First-principles data

Crystal & Case & Functional & Remark & E$_{form}$ per atom (vs. bulk metal) [eV] & per-atom atomization energy of the supported cluster, to free atoms and the bare surface [eV] \\
\hline
cluster of 6 Ru atoms on Si(111) with each top Si atom bonded to one CH$_3$ & most stable structure located, not reacted with the substrate & r²SCAN+rVV10 & this method missed its lab check & 3.21 & 3.46 \\